compound & space group & system & theory & remark & result \\
\hline
amorphous In-Ga oxide (In:Ga = 2:1) & - & O atom (bonded to 1 In and 2 Ga; 3.09 Å from the defect) at an O vacancy (charge 0; the missing O was bonded to 3 In and 1 Ga; nearest metals In at 1.7 Å, In at 2.0 Å, Ga at 2.2 Å, In at 2.7 Å and Ga at 3.3 Å) & LAK on r2SCAN geometries & such values missed their lab check; a learned potential made the glass; includes a lasting rearrangement of the glass & electric quadrupole coupling constant C_Q of the O-17 nucleus 3.87 MHz \\
a-InGaZnO4 (low density, 5.53 g/cc) & - & H on metal at an O vacancy holding one H (charge -1; with two electrons trapped on metals) & LAK on r2SCAN geometries & such values missed their lab check, which had only other elements; a learned potential made the glass; some sites may ionize in a larger cell; some sites aren't minima in HSE06; some sites include a lasting rearrangement of the glass; most sites are probably less stable than at charge +1 & size of the quadrupole coupling C_Q of ²H (mean over the 5 sites where it's bonded to 1 In and 1 Ga) 0.071 MHz \\
α-Al2O3 & R-3c & In on Al's site, charge -1, spin 1/2, about C3 symmetry, nucleus: In with 6 O at 2.10 to 2.34 Å, part of the defect and with the most spin & r2SCAN on HSE06 geometries & this charge is never the stable one; the isotropic part lacks core polarization & A_iso(¹¹⁵In) 11307 MHz; b(¹¹⁵In) (A∥ = a + 2b) 30.8 MHz \\
gas-phase reaction H2O + SiH(OSiH3)3 → H2 + Si(OH)(OSiH3)3 & - & second reactant: a molecular model of a hydride; surface modeled: silica & PBE0-D3(BJ)//ωB97X-D3(BJ) & not checked against measurements & activation enthalpy ΔH‡ at 298 K for the singlet pathway from isolated reactants 125.8 kJ/mol \\
thermal ALD cycle Mo(C6H6)(CO)3 / purge / CH3CH(CH3)OH / purge for Mo on Mo(110) & - & doses: 10 Pa for 2 s then 100 Pa for 10 s, with 5 s purges & a mean-field microkinetic model on r2SCAN+rVV10//rev-vdW-DF2 (worse than guessing on published processes) & this model missed its lab check; the model has no sink for the precursor's carbon, so any that stays limits growth; no growth of Mo, with solid C favoured; that may be false, as this functional puts deposition too far uphill; the lack of growth may be false, as a ligand can't leave in the model & net Mo GPC at 100 °C 0.00 atoms/nm²; net Mo GPC at 200 °C 0.00 atoms/nm² \\
the gas-phase dissociative ionization e⁻ + Hf(NH2)(NMe2)2 → Hf(NH2)(NMe2)⁺ + NMe2 + 2 e⁻ & - & - & PBE0-D3(BJ)//ωB97X-D3(BJ) & not checked against measurements & thermodynamic threshold (T = 0 K) 9.67 eV \\
amorphous Ga2O3 (a-Ga2O3) & - & metal atom (of those within 4 Å) whose 1s level changes most at an O vacancy (charge +2) & HSE06 ΔSCF on r2SCAN geometries & not checked against measurements; a learned potential made the glass; without the cell's charged background, about 0.2 eV higher per unit of positive charge; some sites aren't minima in HSE06; some sites include a lasting rearrangement of the glass & average Ga 2p chemical shift at 16 gallium sites from the mean gallium binding energy in the defect-free film 0.47 eV; Ga 2p XPS binding-energy shift from the element's average in the defect-free film (lowest of 16 sites occupied by Ga) -0.87 eV; Ga 2p BE shift vs. the defect-free film's Ga mean (highest of 16 sites occupied by Ga) 1.25 eV; Ga 2p core-level shift (CLS) averaged over the 12 sites with 4 O as bonded neighbours and referenced to the mean Ga binding energy in the defect-free film 0.62 eV; Ga 2p core-level shift (CLS) averaged over the 3 sites with 5 O as bonded neighbours and referenced to the mean Ga binding energy in the defect-free film 0.35 eV \\
dissociation of adsorbed CH3NH2 into adsorbed CH2NH2 and H on Cu(111) & - & - & harmonic transition-state theory on RPBE//rev-vdW-DF2 & - & log10(kf/s⁻¹) at 200 °C -1.2; log10(kf/s⁻¹) at 300 °C 1.3; log10(kf/s⁻¹) at 400 °C 3.1; lg(k_rev/s⁻¹) at 300 °C, site-normalised, unit coverages 10.5; log10 of the reactive sticking coefficient at 300 °C -13.9 \\
α-germanium & - & F_i-O_i, at the measured lattice, charge -1, atom: F with 4 Ge at 2.13 to 2.72 Å and 1 O at 2.63 Å, part of the defect & r2SCAN meta-GGA & - & net Bader charge on F in the ground state -0.82 e \\
GaN (space group P63mc) doped with 1.2×10²¹ cm⁻³ Sn (2.78% of the Ga sublattice) & - & periodically doped with neutral impurities, r2SCAN cell parameters from before doping, excluding SOC & LAK on r2SCAN geometries & not checked against measurements & electron Fermi energy referenced to the conduction band edge 1.212 eV \\
W(NtBu)2(NMe2)2 adsorbed on Ru(0001), with a quarter layer of O in hcp hollows (2×2) & - & molecularly adsorbed at 0.57 per nm² & r2SCAN+rVV10 & not checked against measurements & adsorption energy (negative if bound) -3.25 eV \\
glassy SiO_x at x = 1.75 (Si40O70 structural model) & - & reaction Si-O + NH3 → Si-NH2 + H-O of one molecule with one Si-O bond, scission of a representative 1.61 Å bond, with 4 O around the attacked silicon and 2 Si subtending 142° at the leaving oxygen & PBE0-D3(BJ) on r2SCAN+rVV10 geometries & barely checked against measurements; the glass is a bond-switching model; other bonds change too; probably about 0.2 eV too low, to judge by coupled cluster on molecules; includes the molecule's move from another atom, where it may react more easily & barrier height from the molecule's lowest-energy configuration adjacent to the bond 2.13 eV \\
hydrogen interstitial (H_i) in a-In-Ga-Zn-O with In:Ga:Zn = 1:1:2 & - & mean of the samples & r2SCAN meta-GGA & a learned potential made the glass; not checked against measurements; the RPA puts such levels lower in energy; some of its traps are shallow in r2SCAN, and may ionise in a larger cell & (+1/-1) charge transition level below the conduction band minimum, between the most stable site of each charge state -0.68 eV \\
amorphous In-Ga-Zn-O (In:Ga:Zn = 2:3:1) & - & In atom (bonded to 6 O at 2.09 to 2.37 Å), quenched structure 2, no defects & HSE06 on r2SCAN geometries & such values missed their lab check, which had only other elements; a learned potential made the glass & indium-115 quadrupolar coupling C_Q 317 MHz \\
Al(N(CH3)2)2Br surface species on the (Al,Sc)-terminated Al3Sc(111) facet & - & - & r2SCAN+rVV10//rev-vdW-DF2 & the same calculation in rev-vdW-DF2 missed its lab check on binding energies & harmonic ΔG_ads at 200 °C, 10 Pa -0.69 eV; harmonic ΔG_ads at 300 °C, 10 Pa -0.37 eV; harmonic ΔG_ads at 400 °C, 10 Pa -0.06 eV \\
unsupported ultrathin film of rutile-phase GeO2 (P42/mnm) consisting of 3 cation planes parallel to (110) & - & clean surface & HSE06 on r2SCAN+rVV10 geometries & not checked against measurements & surface formation energy (mean of both faces) 1.14 J/m²; energy relative to bulk rutile (P42/mnm) 425.2 meV per cation; magnitude of the vacuum-level step across the film 0.00 eV \\